DFT results

| Crystal | Symmetry | System | experiment | Method | Remark | Result |
|---|---|---|---|---|---|---|
| rhombohedral AlGaMg3O6 | R3m | - | - | r²SCAN | doubtful | hole mass (harmonic mean over directions) 4.129 m_e |
| tetragonal Al2CoRu | P4/mmm | - | - | LDA | without LO-TO splitting | highest zone-center phonon frequency 395 cm⁻¹ |
| Mo3P | I-42m | +1.6% uniaxial strain along [100], other dimensions held | - | MACE-MPA-0 (machine-learned potential) | - | energy relative to the unstrained cell 3.337 meV/atom; uniaxial stress, positive in tension 4.526 GPa |
| rhombohedral IrRu | R-3m | on the lattice of RuNi | - | LDA | - | density of states within about 0.2 eV of the Fermi level 0.732 states/eV per atom; mean Fermi velocity 8.405 10⁵ m/s |
| tetragonal Be2SeS | P-4m2 | - | - | HSE06@PBE | - | calculated band gap 3.4 eV |
| tetragonal Ru2NbTi | P4/mmm | - | - | revPBE | - | formation energy -0.5 eV per atom |
| hexagonal CdS | P6_3mc | - | CdS (greenockite, P63mc): density 4.8 g/cm³ (specific gravity of mineral) | GGA-PBE | - | density 4.609 g/cm³; mean distance to the nearest neighbour 2.566 Å; lattice constant a 4.193 Å; lattice constant c 20.52 Å; mean distance from the Cd site to its 4 nearest neighbours 2.566 Å |
| wurtzite GaP | P6_3mc | - | GaP (sphalerite, F-43m): hole mass 0.67 m_e | r²SCAN | - | hole mass (harmonic mean over directions) 0.284 m_e |
| monoclinic In8P5As3 | Pm | - | - | GGA-PBE | - | mean distance from the In site to its 4 nearest neighbours 2.617 Å |
| tetragonal Zn4MgS5 | I-4m2 | - | - | MACE-MPA-0 (machine-learned potential) | without LO-TO splitting | highest zone-center phonon frequency 372 cm⁻¹ |
| rhombohedral VLu | R-3m | on the lattice of ScV | - | LDA | doubtful | density of states at the Fermi level 1.361 states/eV per atom; mean Fermi velocity 3.796 10⁵ m/s |
| orthorhombic Hf2TiSi6 | C222 | - | - | GGA-PBEsol | - | volume 15 Å³ per atom |
| orthorhombic HfSi2O6 | C222 | at 3 GPa | - | GGA-PBE | - | volume 17 Å³ per atom |
| tetragonal NiCo3Si8 | I4/mmm | +2% biaxial strain in the (001) plane | - | GFN1-xTB (tight binding) | - | volume 14 Å³ per atom |
| orthorhombic GaInNSb | Pmm2 | - | - | RPBE | - | density of states within about 0.2 eV of the Fermi level 0.284 states/eV per atom; mean Fermi velocity 7.535 10⁵ m/s |
| cubic SiSn | F-43m | - | - | r²SCAN | - | calculated band gap 0.8 eV |
| h-BN-type MgO | - | +2.25% uniaxial strain along [0001], other dimensions held | unstrained MgO (Fm-3m): band gap 7.83 eV | GW (G₀W₀@PBE) | - | calculated smallest direct gap 5.257 eV |
| orthorhombic PbBaAsI | Pmm2 | - | - | GW (G₀W₀@PBE) | - | calculated smallest direct gap 1.679 eV |
| trigonal Al7GaN8 | P3m1 | - | - | GGA-PBE | - | hole mass (harmonic mean over directions) 0.815 m_e |
| MnNi6Ge6 | P6/mmm | - | - | GGA-PBE | - | largest spin moment on one atom 3.420 μB |
| orthorhombic Ti2PbCaO6 | Amm2 | - | - | PBE+U | - | volume 13 Å³ per atom |
| monoclinic Ti7HfSi8 | Pm | - | - | r²SCAN | - | volume 15 Å³ per atom |
| NiTl2O4 | Pnma | - | - | PBE+U | - | net magnetic moment 0.0 μB per atom |
| Zn2HfSiO6 | R3 | - | - | HSE06@PBE | - | calculated band gap 5.4 eV |